DFT results

formula	symmetry	system	method	¹⁷O CQ [MHz]	spin-up minus spin-down electron count in the atom's Voronoi cell [electrons]
monoclinic HfO2	P21/c	interstitial O next to interstitial O, charge +1, spin 1/2, about C1 symmetry, nucleus: O with 3 Hf at 2.05 to 2.11 Å and 1 O at 2.25 Å, 2.25 Å from the atom with the most spin	r2SCAN on HSE06 geometries	1.20	0.124